Computed values

crystal & symmetry & system & theory & remark & result \\
\hline
Ru4CoPtAl6 & P4/mmm & - & WC & - & density of states within about 0.4 eV of the Fermi level 0.608 states/eV per atom \\
B$_7$N$_5$P$_2$ & R3m & (11$\bar{2}$0)-plane biaxial strain: -0.75% & DFT (r2SCAN) & - & density of states within about 0.4 eV of the Fermi level 0.046 states/eV per atom; energy relative to the unstrained cell 1.996 meV/atom; mean in-plane stress, positive in tension -5.584 GPa \\
H$_3$Np & P$\bar{3}$m1 & - & GAM & doubtful: the average over energy may be far from the value at the Fermi level itself, and can even change the other way & density of states within about 0.4 eV of the Fermi level 0.959 states/eV per atom \\
C8H4As2 & P21/c & - & MVS & doubtful & density of states within about 0.4 eV of the Fermi level 0.023 states/eV per atom \\
ordered Hf$_{0.5}$Zr$_{0.5}$Pt$_6$In & I4/mmm & (110)-plane biaxial strain: +3% & DFT (r2SCAN) & - & density of states within about 0.4 eV of the Fermi level 0.472 states/eV per atom; energy relative to the unstrained cell 21.23 meV/atom; mean in-plane stress, positive in tension 6.574 GPa \\
ordered MnP$_{0.25}$Sb$_{0.625}$As$_{0.125}$ & Cm & - & DFT (r2SCAN) & - & density of states within about 0.4 eV of the Fermi level 0.532 states/eV per atom; spin polarisation near the Fermi level -15.26 %; largest spin moment on one atom 2.846 μB \\
Y3MnAl3SiGe & P-6 & spins alternating (10-11) planes & DFT (r2SCAN) & - & density of states within about 0.4 eV of the Fermi level 0.340 states/eV per atom; largest spin moment on one atom 3.030 μB \\
FeMg$_2$O$_4$ & Cmmm & up-up-down magnetic order & WC & - & density of states within about 0.4 eV of the Fermi level 0.443 states/eV per atom; spin polarisation near the Fermi level -32.92 %; largest spin moment on one atom 1.702 μB; energy relative to the parallel start -2.961 meV per Fe atom \\
CrMn$_4$Si$_3$ & I4/mcm & - & DFT (r2SCAN) & doubtful & density of states within about 0.4 eV of the Fermi level 0.575 states/eV per atom; spin polarisation near the Fermi level -27.00 %; largest spin moment on one atom 2.936 μB \\
BCW$_4$ & P2/c & - & DFT (r2SCAN) & - & density of states within about 0.4 eV of the Fermi level 0.419 states/eV per atom \\
Ag$_2$FeO$_8$Ru & I$\bar{4}$ & - & N12 & - & density of states within about 0.4 eV of the Fermi level 0.341 states/eV per atom; spin polarisation near the Fermi level 28.02 %; largest spin moment on one atom 0.853 μB \\
C$_2$CrMo$_2$N$_2$W & P$\bar{3}$m1 & - & optPBE-vdW & - & density of states within about 0.4 eV of the Fermi level 0.388 states/eV per atom \\